Crystal & Symmetry & Functional & Result \\
\hline
orthorhombic CuPtRuTi & Pmmm & r²SCAN & titanium 3d occupation number per atom 2.8; occupied Ti 3d band centre relative to EF -2.60 eV; ruthenium 4d occupation number per atom 7.5; occupied Ru 4d band centre relative to EF -2.28 eV; platinum 5d occupation number per atom 9.0; occupied Pt 5d band centre relative to EF -3.87 eV \\
cubic FeNbLiGe & F4̄3m & r²SCAN & germanium 4p occupation number per atom 3.3; occupied Ge 4p band center relative to the valence band maximum -3.54 eV \\
tetragonal InCuSc₂ & P4/mmm & r²SCAN & indium 5p occupation number per atom 2.6; occupied In 5p band centre relative to EF -2.57 eV \\
monoclinic N₂H₈InF₅ & C2/c & r2SCAN+rVV10 & nitrogen 2p occupation number per atom 4.2; occupied N 2p band center relative to the valence band maximum -5.08 eV; hydrogen 1s occupation number per atom 0.4; occupied H 1s band center relative to the valence band maximum -5.20 eV; indium 5s occupation number per atom 0.4; occupied In 5s band center relative to the valence band maximum -3.71 eV \\
orthorhombic PtRb₃O₂ & Pnnm & r2SCAN+rVV10 & rubidium 4p occupation number per atom 5.9; occupied Rb 4p band center relative to the valence band maximum -12.12 eV; platinum 5d occupation number per atom 8.6; occupied Pt 5d band center relative to the valence band maximum -2.67 eV; oxygen 2p occupation number per atom 5.1; occupied O 2p band center relative to the valence band maximum -3.37 eV \\
La3Ru2In2 & Pnma & r²SCAN & indium 5s occupation number per atom 1.1; occupied In 5s band centre relative to EF -5.62 eV; indium 5p occupation number per atom 2.0; occupied In 5p band centre relative to EF -1.86 eV \\
triclinic C₁₁H₁₁ClN₂Sn & P1̄ & r2SCAN+rVV10 & tin 5p occupation number per atom 1.4; occupied Sn 5p band center relative to the valence band maximum -2.81 eV; carbon 2p occupation number per atom 2.8; occupied C 2p band center relative to the valence band maximum -5.41 eV; chlorine 3p occupation number per atom 5.5; occupied Cl 3p band center relative to the valence band maximum -2.66 eV \\
monoclinic Nb₂Zr₄C₃As₃ & C2/c & r²SCAN & arsenic 4p occupation number per atom 3.7; occupied As 4p band centre relative to EF -3.06 eV \\
RuCd2H6 & Fm-3m & r²SCAN & ruthenium 4d occupation number per atom 7.8; occupied Ru 4d band center relative to the valence band maximum -1.50 eV; cadmium 4d occupation number per atom 10; occupied Cd 4d band center relative to the valence band maximum -7.49 eV; hydrogen 1s occupation number per atom 1.3; occupied H 1s band center relative to the valence band maximum -3.32 eV \\
trigonal ZrFe₂Ba₃O₉ & P3̄m1 & r2SCAN+U & barium 5p occupation number per atom 5.9; occupied Ba 5p band centre relative to EF -10.19 eV; iron 3d occupation number per atom 5.6; occupied Fe 3d band centre relative to EF -5.74 eV; zirconium 4d occupation number per atom 1.9; occupied Zr 4d band centre relative to EF -3.05 eV \\
monoclinic Th₂TlCs₃Te₆ & C2/m & r2SCAN+rVV10 & cesium 5p occupation number per atom 6.0; occupied Cs 5p band center relative to the valence band maximum -8.87 eV; thallium 6s occupation number per atom 1.9; occupied Tl 6s band center relative to the valence band maximum -4.32 eV; thallium 6p occupation number per atom 1.1; thorium 6d occupation number per atom 2.4 \\
monoclinic C₁₀H₁₀N₂O₂ & P2₁/c & r2SCAN+rVV10 & nitrogen 2p occupation number per atom 3.2; occupied N 2p band center relative to the valence band maximum -4.84 eV \\